First-principles data

When K2BeVSe4 in Fddd is calculated with r2SCAN+rVV10, the μ_0M_s is 0.054 T and the degree of spin polarisation at the Fermi energy is 100 %.